Crystal	Symmetry	System	Theory	Remark	Result
InSiS$_3$	P-31m, #162	-	r²SCAN	-	bulk modulus 26 GPa
Sr12Co10O27	P1	-	r²SCAN+U	-	formation energy -2.15 eV per atom
Mo$_3$Ta	Immm, #71	start: PBEsol	G₀W₀@PBEsol	-	lifetime of electrons at 2 eV by G0W0 from PBEsol 15.6 fs; inelastic mean free path of electrons at 2 eV by G0W0 from PBEsol 6.0 nm; lifetime of holes at 2 eV by G0W0 from PBEsol 8.4 fs; inelastic mean free path of holes at 2 eV by G0W0 from PBEsol 3.5 nm; inelastic mean free path of electrons at 5 eV by G0W0 from PBEsol 1.2 nm
rocksalt scandium monocarbide	Fm-3m, #225	-	r²SCAN	-	net magnetic moment 0.00 μB per atom
PdNa$_2$O$_2$	Immm, #71	-	strained cells' stresses (r²SCAN)	-	longitudinal modulus, as AMSET was given it 113 GPa
Nb$_6$Sr$_{14}$O$_{29}$	P1, #1	-	r²SCAN+rVV10	-	shear modulus 33 GPa; Young's modulus 86 GPa
CoTc$_8$	I4/mmm, #139	-	r²SCAN+DMFT at 600 K with a fixed double counting	with mostly assumed scattering	paramagnet's electronic thermal conductivity at 600 K by DMFT 80.7 W/(m K)
epsilon-indium sulfide	-	-	r²SCAN+rVV10 with the gap of HSE06, with independent particles	-	highest principal long-wave refractive index 2.75; energy of the single oscillator that stands for its dispersion 5.0 eV
Y2MoO6	C2/c	-	r²SCAN+U+rVV10	-	shear modulus 59 GPa; Young's modulus 155 GPa
MgRhP	Pnma	-	r²SCAN+rVV10	-	shear modulus 62 GPa; Young's modulus 163 GPa
Cu$_3$BaSe$_3$	Immm, #71	-	r²SCAN	-	net magnetic moment 0.00 μB per atom
Sn$_3$In$_8$Sr$_3$	Immm, #71	-	r²SCAN+rVV10	-	volume 28.4 Å³ per atom